compound  space group  case  method  substitution energy E_sub [eV]
IrCu6Al  P4/mmm  Au substituting for Ir, 1 in 4  PBE  -0.32